Calculated properties

Task: estimate the rev-vdW-DF2 result for a sheet of CrPI [R3m] (4 layers) (remark: doubtful).
Answer: work function Φ 4.6 eV

In the lab, W2B (I4/mcm) shows a = 5.564, c = 4.74 Å (γ, tetragonal).
Task: estimate the GGA-PBEsol result for W2B [I4/mcm].
Answer: lattice constant a 5.542 Å and unit-cell edge length c 4.751 Å

Task: estimate the GGA-PBEsol result for a neutral Si-on-C antisite defect in Si4GeC3 [P-43m] (32-atom cell, from the pure elements).
Answer: defect formation energy 0.4 eV

Q: What does r²SCAN+D3(BJ)-ATM give for Sn2Si3C4Ge [Cm]?
A: The near-Fermi-level density of states (DOS, window half-width ≈ 0.4 eV) is 0.095 states/eV per atom.

Task: estimate the GGA-PBEsol result for the neutral Cs vacancy in Cs2NaBiF6 [P4/mmm] (30-atom cell).
Answer: mean radial shift ⟨Δr⟩ of the defect's first neighbours (negative if inward) 0.038 Å and maximum host-atom displacement 0.261 Å

When HfC (phase not stated) is measured, the mean surface energy is 2.13 J/m² (1723 K, multiphase equilibrium).
Q: What does WC give for the HfC (0001) surface [P63/mmc] (7.0 Å film) (remark: doubtful: it includes the strain energy of another functional's geometry)?
A: The specific surface energy is 1.8 J/m2.

Experiment gives Fe2B (I4/mcm) a = 5.078, c = 4.249 Å (tetragonal) and a density of 7.3 g/cm³ (tetragonal).
Q: What does GGA-PBE give for tetragonal Fe2B [I4/mcm]?
A: The lattice constant a is 5.051 Å, the unit-cell edge length c is 4.231 Å, the density is 7.536 g cm⁻³, the avg. NN distance rNN is 2.145 Å and the mean interatomic distance between iron and its 15 nearest neighbouring atoms is 2.489 Å.

Q: What does GGA-PBEsol give for the (100) surface of Mg3H2Cl4 [I4/mmm] (10.9 Å film)?
A: The computed smallest direct gap is 4.110 eV.

Task: estimate the GGA-PBEsol result for ZnCdS2 [P-4m2].
Answer: bulk modulus 70 GPa

Task: estimate the vdW-DF-cx result for the Ti2VCN2 (10-10) surface [P-3m1] (7.8 Å film) (remark: doubtful).
Answer: near-Fermi-level density of states (DOS, window half-width ≈ 0.2 eV) 0.575 states/eV per atom

Task: estimate the GGA-PBE result for the neutral In vacancy in Y3InN4 [R-3m] (under +1.2% of biaxial strain in the (0001) plane ({111} on the underlying cubic axes), 32-atom cell).
Answer: largest atomic spin magnetic moment 0.123 μB

Task: estimate the PBE+D3(BJ) result for the A-type Lu2O3 (0001) surface [P-3m1] (11.4 Å film) (remark: doubtful: it includes the strain energy of another functional's geometry).
Answer: specific surface energy 1.0 J/m2

As measured, bulk MgSiO3 (enstatite, Pbca) has a band gap of 8.8 eV (300 K, normal-incidence specular reflectance).
Task: estimate the vdW-DF result for the (100) surface of MgSiO3 [C2/m] (12.3 Å film).
Answer: computed electronic band gap 4.8 eV

Task: estimate the GGA-PBEsol result for Al4As3PO16 [I-4] (remark: doubtful: it includes the strain energy of another functional's geometry).
Answer: formation energy per atom -2.2 eV per atom

Q: What does MS2 give for H on the O site in CaPd3O4 [Pm-3n] (1 in 16) (remark: doubtful: it includes the strain energy of another functional's geometry)?
A: The substitution energy E_sub is 3.0 eV.

Task: estimate the GGA-PBEsol result for Sr on the K site (6-fold site) in K3GaO3 [C2/m] (1 in 12).
Answer: substitution energy E_sub -0.2 eV

Task: estimate the GGA-PBE result for HfNi2Si2 [I4/mmm].
Answer: near-Fermi-level density of states (DOS, window half-width ≈ 0.2 eV) 0.526 states/eV per atom

Q: What does DFT-LDA give for the C16 Al2Cu (1 0 0) surface (8.9 Å film)?
A: The avg. NN distance rNN is 2.439 Å, the film thickness t from the outermost nuclear positions is 7.351 Å and the smallest interatomic separation is 2.373 Å.

Task: estimate the GGA-PBE result for the NiMoP2 (10-10) surface [P63/mmc] (8.7 Å film).
Answer: near-Fermi-level density of states (DOS, window half-width ≈ 0.2 eV) 0.553 states/eV per atom

Q: What does GGA-PBE give for Si on the Ge site in HfGeO4 [Cmmm] (1 in 4)?
A: The lattice constant a is 6.523 Å, the b is 6.672 Å, the unit-cell edge length c is 3.056 Å, the avg. dopant–NN distance (6 neighbors) is 1.858 Å and the change in cell volume per atom is -2.060 %.

Task: estimate the GGA-PBEsol result for a sheet of InGa2Se3.
Answer: lattice constant a 3.824 Å, b 19.89 Å and distance between the outermost atomic planes 5.184 Å

Task: estimate the r2SCAN meta-GGA result for Sc2TiSiO7 [Cm] (remark: doubtful).
Answer: orientationally averaged effective hole mass (harmonic average) 5.131 mₑ

Task: estimate the SevenNet-l3i5 (machine-learned potential) result for the La3LuO6 (0 1 0) surface [Cm] (7.7 Å film).
Answer: specific surface energy 0.8 J/m2

Q: What does DFT-LDA give for Mo3VS7Se [P3m1]?
A: The near-Fermi-level density of states (DOS, window half-width ≈ 0.4 eV) is 0.235 states/eV per atom, the spin polarization P close to the Fermi level is -0.56 % and the largest atomic spin magnetic moment is 0.089 μB.